Calculated properties

In2Al3P2Sb3 in R3m, at 2 GPa by CAM-B3LYP → calculated smallest direct gap 3.020 eV